First-principles data

When AlInO3 [R3c] (-4.5% uniaxial strain along [11-20]) is calculated with DFT-LDA, the frequency of the lowest Γ-point optical mode (negative values denote imaginary frequencies) is 150.7 1/cm.

We ran PBE0 on GeSi2O6 [C2] (-1.6% uniaxial strain along [001]) and found that its calculated bandgap energy is 7.26 eV.